Calculated properties

crystal & space group & system & theory & remark & spin population summed over all Hf atoms [electrons] & spin population summed over all O atoms [electrons] \\
\hline
monoclinic HfO2 & P21/c & vacancy of O, charge -2, spin 1, on the O site with 4 Hf at a mean 2.20 Å, about C1 symmetry & PBEsol on HSE06 geometries & the ground state is unsure & 1.35 & 0.65 \\